With transition-state theory on r²SCAN+rVV10, we obtain for the reaction O-[C3H9Si]* + Hf(NMe2)4 → O-Hf(NMe2)3* + [C3H9Si]NMe2 (Hf(NMe2)4 = tetrakis(dimethylamido)hafnium) at a full inhibitor layer of (dimethylamino)trimethylsilane (bound by SiMe3(NMe2) → SiC3H9* + C2H6N*; 1.1 per nm²) on Ru(0001) with O adatoms occupying 25% of the hcp hollow sites in a (2×2) array (1.76 nm² cell, gas at 10 Pa) (remark: not checked against measurements; a higher saddle may lie on the way; an unconfirmed saddle; with estimated vibrations) a Arrhenius activation energy of the reaction from the adsorbed state (250 °C) of 0.37 eV, a log10 of the prefactor of the reaction from the adsorbed state in s⁻¹ (250 °C) of 9.7, a log10 of the rate constant of the reaction from the adsorbed state in s⁻¹ (250 °C) of 6.1, a log10 of the reverse rate constant in s⁻¹ (250 °C) of -2.5 and a log10 of the reaction probability per collision (250 °C) of -4.2.
With r²SCAN+rVV10, we obtain for Mo(CO)6 adsorbed on a full inhibitor layer of iodoethane (bound by EtI → C2H5* + I*; 1.7 per nm²) on pristine TiN(100) (1.78 nm² cell) (remark: its electronic state is in doubt) a shortest distance from the molecule's O to the surface's Ti of 2.31 Å, a height of the precursor's Mo above the undisturbed layer's top heavy atom of 1.4 Å and a net Bader charge of the adsorbed molecule of -0.12 e.
With ωB97M-V//r²SCAN+rVV10, we obtain for trichloro(cyclopentadienyl)hafnium adsorbed on a full inhibitor layer of acetylacetone (enol) (bound by Hacac + OH* → C5H7O2* + H2O; 3.3 per nm²), less one molecule per cell, on amorphous HfO₂ with 6.7 OH/nm² (1.19 nm² cell) (remark: not checked against measurements; one patch of a glass that a learned potential made) a molecular adsorption energy (negative if bound) of -0.59 eV.
With transition-state theory on r²SCAN+rVV10, we obtain for tricarbonyl(trimethylenemethane)ruthenium adsorbed on a full inhibitor layer of p-toluidine (bound by toluidine → C7H8N* + ½ H2; 4.0 per nm²), less one molecule per cell, on clean copper (111) surface (1.48 nm² cell) (remark: not checked against measurements; with estimated vibrations) a Arrhenius activation energy of molecular desorption (250 °C) of 0.52 eV, a log10 of the prefactor of molecular desorption in s⁻¹ (250 °C) of 17.6, a log10 of the rate constant of molecular desorption in s⁻¹ (150 °C) of 11.3 and a log10 of the rate constant of molecular desorption in s⁻¹ (250 °C) of 12.5.
With transition-state theory on optB88-vdW//r²SCAN+rVV10, we obtain for the reaction C4H11O2Si* + H2O → C4H12O3Si + H* at a full inhibitor layer of butyltrihydroxysilane (bound by Si(nBu)(OH)3 + H* → SiC4H11O2* + H2O; 2.8 per nm²) on amorphous SiO2 with 4.1 OH per nm² (1.45 nm² cell, gas at 10 Pa) (remark: r2SCAN+rVV10 missed its lab check on layers' densities and losses; one patch of a glass that a learned potential made; the slab has a lower form) a log10 of the net rate per site in s⁻¹, ignoring competing reactions (150 °C) of -10.7, a log10 of the net rate per site in s⁻¹, ignoring competing reactions (250 °C) of -8.7, a log10 of the net rate per site in s⁻¹, ignoring competing reactions (350 °C) of -7.3 and a log10 of the net rate per site in s⁻¹, ignoring competing reactions (450 °C) of -6.3.
With transition-state theory on optB88-vdW//r²SCAN+rVV10, we obtain for the reaction MoCl5 → MoCl5* (between the inhibitors) at a full inhibitor layer of FC6H4NH2 (bound by FC6H4NH2 → C6H5NF* + ½ H2; 2.7 per nm²) on clean tungsten (110) surface (1.48 nm² cell, gas at 10 Pa) (remark: not checked against measurements; each molecule is taken to wait as the bound ion; from a constrained structure, not a true saddle; the adsorbed precursor is ionized, so this holds only at about one per cell; the inhibitors move aside, over an unknown barrier; the top may be a constrained point on the way into the layer; with estimated vibrations) a log10 of the net rate per site in s⁻¹, ignoring competing reactions (250 °C) of -8.7, a log10 of the net rate per site in s⁻¹, ignoring competing reactions (400 °C) of -5.5 and a log10 of the net rate per site in s⁻¹, ignoring competing reactions (550 °C) of -4.7.